DFT results

We ran TASK on N on O's site near the interface of monoclinic HfO2(001) on amorphous SiO2 (0.5 Å into the monoclinic HfO2 from interface 2, at a site bonded to 2 Hf + 1 Si) (remark: one site in one model; shallow levels aren't counted) and found that its stable charge with the Fermi level at the VBM of monoclinic HfO2 is 2 e and its stable charge with the Fermi level at the CBM of monoclinic HfO2 is -1 e.